DFT results

At the PBEsol+D3(BJ) level, cubic SiS2 (Pa-3, no. 205) (remark: doubtful: it includes the strain energy of another functional's geometry) shows an energy relative to the C2/m structure of 188.2 meV/atom. According to AM05, Nb3Cr (Immm) (remark: doubtful: it includes the strain energy of another functional's geometry) has an energy relative to the C2/m structure of -0.65 meV/atom. At the OFR2 level, wurtzite InSb shows an energy relative to the C2/m structure of -278.7 meV/atom. At the HISS level, cubic Al3S4 (P-43m, no. 215) (remark: doubtful: it includes the strain energy of another functional's geometry) shows an energy relative to the C2/m structure of 12.91 meV/atom.